Computed values

Crystal & Symmetry & System & Method & Remark & Result \\
\hline
β-Si3N4(0001) with 6.0 Si-H and 6.0 NH per nm² & - & reaction Si-H* + HfCl4 → Si-Cl* + HfHCl3, 1.50 nm² cell & optB88-vdW//r2SCAN+rVV10 & r2SCAN+rVV10 missed its lab check on barriers & energy barrier with respect to the adsorbed state 1.64 eV; ΔE‡ relative to the separated reactants 0.90 eV \\
cobalt disilicide & Fm-3m & randomly distributed C_Si substitutional defects, 2.9 per 100 lattice sites, or 4% of the Si sites & DFT (PBEsol) & many defects may have changed form on relaxing & root mean square deviation (RMSD) of atomic positions from the lattice sites 0.21 angstrom; largest principal strain against the perfect crystal at equal volume (in any cell, uncertain by up to 2 points) 1.1 % \\
CrB-type vanadium monoboride & Cmcm & (101) top surface, current in that plane and perpendicular to [10-1], single crystal with fully diffuse surfaces & r2SCAN + a Boltzmann size-effect model & not checked against measurements; its bulk resistivity comes from a calculation that missed its lab check & resistivity of a 5 nm wide square wire at 295 K 29.7 μΩ·cm; resistivity of a 10 nm wide square wire at 295 K 19.2 μΩ·cm; resistivity of a 20 nm wide square wire at 295 K 13.8 μΩ·cm \\
gaseous tris(dimethylamino)silane (SiH(NMe2)3) & - & Si atom (bonded to H and 3 N), isolated molecule & HSE06 ΔSCF on r2SCAN+rVV10 geometries & - & silicon 2p3/2 ionisation energy referred to the vacuum level and calibrated against one measured line 106.21 eV; ΔEB(Si 2p3/2) relative to Si bound to 4 H in SiH4(g) -0.89 eV \\
gas-phase silyl group transfer between BBr3 and SiH4 producing BBr2SiH3 and HBr & - & - & PW6B95-D3(BJ)//ωB97X-D3(BJ) & not checked against measurements & enthalpy of reaction at 298 K 77.3 kJ/mol \\
GaN(0001), with OH on three in four of the top Ga atoms and H2O on the rest, after replacing 1.0 OH per nm² by Cl & - & reaction OH(surface) + 1/2 Cl2(g) → Cl(surface) + 1/2 O2(g) + 1/2 H2(g), 1.05 nm² cell & RPBE//r2SCAN+rVV10 & not checked against measurements; the polar slab has an unscreened field; the starting surface has a lower form & integral reaction energy at this coverage, averaged from zero coverage 0.98 eV \\
an O vacancy in amorphous In-Ga-Zn oxide (In:Ga:Zn = 1:3:2) & - & 168-atom sample no. 6 & HSE06 (relaxed in HSE06) + transition-state theory with r2SCAN prefactors & a learned potential made the glass; not checked against measurements & log10 diffusion coefficient (cm²/s) of the defect with charge +2 at T = 100 °C -25.8; log10 diffusion coefficient (cm²/s) of the defect with charge +2 at T = 200 °C -20.9; log10 diffusion coefficient (cm²/s) of the defect with charge +2 at T = 300 °C -17.7; log10 diffusion coefficient (cm²/s) of the defect with charge +2 at T = 400 °C -15.4 \\
gas-phase reaction HfF(NMe2)3 → Hf(NMe2)3 + F & - & - & a collision-limit estimate on CCSD(T)//PBE0-D3(BJ) & not checked against measurements & upper-limit estimate of log10(k∞ / s⁻¹) at T = 200 °C -58.5; upper-limit estimate of log10(k∞ / s⁻¹) at T = 300 °C -45.3; upper-limit estimate of log10(k∞ / s⁻¹) at T = 400 °C -36.0 \\